compound  system  theory  remark  result
thermal ALD of CuAl on Al/Cu-terminated η2-CuAl(001) (axes b < c < a) from Cu(dmap)2, then AlI3, then H2  doses: 10 Pa for 2 s then 100 Pa for 10 s then 100 Pa for 10 s, with 5 s purges, dmap: 1-dimethylamino-2-propoxide  a mean-field microkinetic model on rev-vdW-DF2 (worse than guessing on published processes)  this model missed its lab check; growth from the precursor alone may be false; the precursor already loosens a ligand as it lands; the model has no sink for the precursor's carbon, so any that stays limits growth; saturation is unsure, as dense layers rebuild the surface; unlimited, CVD-like growth from an endless supply of gas, off the film's composition, with solid C favoured; not yet steady  net Al GPC at 200 °C 0.00 atoms/nm²; net Cu GPC at 200 °C 0.99 atoms/nm²
thermal atomic layer deposition of NiAl from sequential pulses of NiCl₂, Al(N(CH₃)₂)3 and H₂ on the Al-terminated NiAl(100) surface  doses: 10 Pa for 2 s then 100 Pa for 10 s then 100 Pa for 10 s, with 5 s purges  a mean-field microkinetic model on r2SCAN+rVV10//rev-vdW-DF2 (worse than guessing on published processes)  this model missed its lab check; growth may be false or begin too cold, as the functionals may put it too far downhill; growth from the precursor alone may be false; saturation is unsure, as dense layers rebuild the surface; self-limited growth, off the film's composition, with solid C favoured; the amount may depend on the film's assumed reach  net Al GPC at 300 °C 34 atoms/nm²; net Ni GPC at 300 °C 19 atoms/nm²